According to DFT-r2SCAN, monoclinic (P21/c) HfO2 with Si on 3.12% of the cation sites and uncompensated vacancies on 1.56% of the O sites (stress-free, one quasi-random Hf31SiO63 cell) (remark: not checked against measurements) has a shortest axis of the pseudocubic unit cell of 5.132 angstrom, a middle pseudocubic lattice parameter of 5.158 angstrom and a pseudocubic long-axis length of 5.317 angstrom.
At the optB88-vdW//rev-vdW-DF2 level, SiClF3(ads) on Si-terminated TiSi2(111), C54 phase (remark: the same calculation in rev-vdW-DF2 missed its lab check on binding energies) shows a harmonic free energy of adsorption at 10 Pa and 200 °C of 0.82 eV, a harmonic free energy of adsorption at 10 Pa and 300 °C of 1.05 eV and a harmonic free energy of adsorption at 10 Pa and 400 °C of 1.27 eV.
According to DFT-PBEsol, diffusion of the Co vacancy along the Σ5 (310)[001] symmetric tilt grain boundary in fluorite CoSi2 (remark: not checked against measurements) has an activation energy for migration along [001] of 2.57 eV, an activation energy for migration along [1-30] of 3.35 eV, a migration barrier along the easiest direction, referenced to bulk of 0.01 eV and a migration barrier in the easiest direction minus the bulk's, plus the segregation energy of -1.01 eV.
According to RPBE//r2SCAN+rVV10, Pt(111) + 1.2 I/nm² (adsorbed on the bare surface) (A = 0.80 nm² per surface cell) (remark: r2SCAN+rVV10 missed its lab check on level shifts; r2SCAN+rVV10's magnetism here may be an artefact) has an E_vac − EF of 4.87 eV and a work-function difference, modified minus unmodified surface of -0.63 eV.